Computed values

Task: estimate the r²SCAN+rVV10 result for C8H21O4PS (P-1, no. 2).
Answer: Bader volume averaged over C sites 10.3 Å³, Bader volume averaged over H sites 5.9 Å³, Bader volume averaged over P sites 6.3 Å³, Bader volume averaged over O sites 17.4 Å³ and Bader volume averaged over S sites 3.8 Å³

Task: estimate the DFT-r2SCAN result for SrLaPt2P2 (P63/mmc).
Answer: Sr 4d partial density of states at the Fermi level per eV per Sr atom 0.11, La 5d partial density of states at the Fermi level per eV per La atom 0.19, La 4f partial density of states at the Fermi level per eV per La atom 0.043, Pt 5d partial density of states at the Fermi level per eV per Pt atom 0.18 and P 3p partial density of states at the Fermi level per eV per P atom 0.20

Q: What does DFT-r2SCAN give for Cr2S3 (P-3)?
A: The Curie–Weiss θ is -93 K.
When Cr2S3 (β, R-3) is measured, the Curie-Weiss temperature is -636 K.

Q: What does r²SCAN+U give for LaV(PO4)2 (C2/m)?
A: The V NQCC (absolute value) is 10.6 MHz, the maximum vanadium nuclear quadrupole resonance (NQR) frequency is 2.22 MHz, the electric field gradient Vzz at P is -1.83 ×10²¹ V/m² and the EFG asymmetry (P) is 0.33.

Q: What does DFT-r2SCAN give for TlBiF6 (P-31c)?
A: The enthalpy of formation is -2.24 eV atom⁻¹.

Task: estimate the DFT-r2SCAN result for PdPt3Cu2 (Fddd, no. 70).
Answer: Cu NQCC (absolute value) 4.53 MHz and maximum copper nuclear quadrupole resonance (NQR) frequency 2.55 MHz

Task: estimate the DFT-r2SCAN result for CsTlSc2S4 (P-6m2).
Answer: calculated band-gap energy 1.61 eV

Task: estimate the DFT-r2SCAN result for YZr2Pb (Cmcm, no. 63).
Answer: first-neighbor distance r(Zr–Zr) 3.12 angstrom and dNN(Y–Pb) 3.18 angstrom

Q: What does r²SCAN+U+rVV10 give for Li4VI6F (Cm)?
A: The conduction-band effective mass along a is 7.0 m_e and the electron effective mass along [010] is 18 m_e.

Q: What does DFT-r2SCAN give for Ir3InAl2 (P4/mmm, no. 123)?
A: The density of states at the Fermi level is 0.30 per eV per atom.

Q: What does DFT-HSE06 give for CoGa2O4 (Imma)?
A: The calculated min. direct gap is 2.62 eV.

Q: What does DFT-r2SCAN give for Pd2PtBi (Pmma, no. 51)?
A: The avg. Bader charge (Pd) is -0.16 e, the avg. Bader charge (Pt) is -0.46 e and the avg. Bader charge (Bi) is 0.79 e.

Task: estimate the DFT-r2SCAN result for inverse spinel magnesium orthostannate (Imma, no. 74).
Answer: electric field gradient Vzz at Sn -11.3 ×10²¹ V/m² and EFG asymmetry (Sn) 0.49

Q: What does DFT-r2SCAN give for Mg8Ru (I4/mmm) (remark: metallic, and in good metals electrons carry most of the heat)?
A: The B/G is 1.43, the vl is 5.85 km/s, the shear sound velocity is 3.52 km/s, the Debye sound velocity vD is 3.89 km/s, the Debye temperature is 425 K and the minimum lattice thermal conductivity is 0.97 W/(m K).

Task: estimate the r²SCAN + spin-orbit coupling result for Th2S5 (Pbcn).
Answer: r2SCAN band gap with spin-orbit coupling 2.12 eV

Task: estimate the DFT-r2SCAN result for Sc2MgAu6 (C2/m, no. 12).
Answer: density of states at the Fermi level 0.44 per eV per atom